{"formula": "α-cristobalite SiO2(101) with 4.9 single silanols per nm²", "case": "gain peak (mostly the antisymmetric C-H stretch of CH3 bonded to N) in the infrared difference spectrum (after less before, reacting groups only, field normal to the surface, 20 cm-1 line width) of the step Hf-O-H* + SiH(NMe2)3 → Hf-O-SiH(NMe2)2* + HNMe2 (earlier: HfCl4 binds at O-H and loses Cl as HCl, then H2O replaces the grafted group's Cl with OH, releasing HCl (three times)), 1.6 nm² cell", "xc": "r2SCAN+rVV10", "remark": "such values missed their lab check in r2SCAN+rVV10; the product may have lower forms", "vibrational frequency in the harmonic approximation [cm^-1]": 3046}